Calculated properties

compound & space group & system & functional & density of states within about 0.4 eV of the Fermi energy [states/eV per atom] \\
\hline
Au2Nb & P6/mmm & lead atom occupying a niobium lattice site, 1 in 9 & DFT (PBEsol) & 0.455 \\
YCu4Zn2 & I4/mmm & - & DFT-LDA & 0.413 \\
AsO6PbPt & P312 & - & hybrid DFT (HSE06) & 0.229 \\
La2Ag3CuAl4 & P-4m2 & Ga substituting for Al (site 2 of 3), 25% Ga & hybrid DFT (HSE06) & 0.506 \\